* a-SiO2 with a surface OH coverage of 4.1 per nm², RuO4 adsorbed on a full inhibitor layer of 2,2,6,6-tetramethyl-3,5-heptanedione (enol) (bound by Hthd + OH* → C11H19O2* + H2O; 1.4 per nm²), less one molecule per cell,, 1.45 nm² supercell: transition-state theory on HSE06-D3(BJ)//r2SCAN+rVV10 (remark: not checked against measurements; one patch of a glass that a learned potential made; the slab has a lower form; with estimated vibrations) Arrhenius activation energy of molecular desorption (250 °C) 0.48 eV, log10 of the rate constant of molecular desorption in s⁻¹ (150 °C) 9.7, log10 of the rate constant of molecular desorption in s⁻¹ (250 °C) 10.8, log10 of the rate constant of molecular desorption in s⁻¹ (350 °C) 11.5